Computed values

1. InGa2As2Sb (space group Cm), (010) surface, 8.4 Å film: DFT (PBEsol) CBM depth below vacuum 3.96 eV
2. AlYMgGe2 (space group P3m1, no. 156), (11-20) slab, thickness t = 6.4 Å: HISS CBM depth below vacuum 4.21 eV
3. Na2TiO3 (space group C2/c), (001) surface, 5.0 Å film: HSE06 hybrid DFT CBM depth below vacuum 0.96 eV
4. HfZr2Se2Te4 (space group Cm), sheet, 1 layer: r2SCAN meta-GGA CBM depth below vacuum 4.88 eV
5. PbS2, (010)-oriented film, ~10 Å thick, outermost Pb replaced by Ge: r2SCAN meta-GGA CBM depth below vacuum 4.37 eV
6. Cs2GeI4 (space group I4/mmm, no. 139), (100) slab, thickness t = 5.8 Å: DFT-LDA CBM depth below vacuum 3.28 eV
7. NaBGeO4 (space group I-4, no. 82), (100) slab, thickness t = 7.2 Å: r2SCAN meta-GGA CBM depth below vacuum 1.87 eV
8. PbFCl-type NdSF, (100) slab, thickness t = 5.8 Å: HSE06 hybrid DFT CBM depth below vacuum 3.31 eV
9. PtTeCl2, Te_Pt^0 center in a sheet, 32-atom simulation cell: SOGGA CBM depth below vacuum 5.09 eV
10. SnPbS2 (space group C2/m, no. 12), (010) slab, thickness t = 6.2 Å: r2SCAN meta-GGA CBM depth below vacuum 3.72 eV
11. ScOCl, I_Cl center in a sheet, site fraction 1/8: HSE06 hybrid DFT (remark: doubtful) CBM depth below vacuum 3.25 eV
12. CdLiPSe4 (space group I-4, no. 82), (100) slab, thickness t = 15.4 Å: MGGAC CBM depth below vacuum 3.86 eV